Computed values

| formula | symmetry | system | method | result |
|---|---|---|---|---|
| Pt₂B | Pc, monoclinic | no spin | DFT (r2SCAN) | density 16.71 g/cm³; cohesive energy per atom 6.11 eV per atom; electronic density of states at the Fermi level N(E_F) 0.328 per eV per atom |
| TaOsGe | F-43m | - | DFT-PBE | density 13.37 g/cm³; energy above the convex hull of competing phases 118 meV per atom; cohesive energy per atom 6.85 eV per atom; electronic density of states at the Fermi level N(E_F) 1.31 per eV per atom |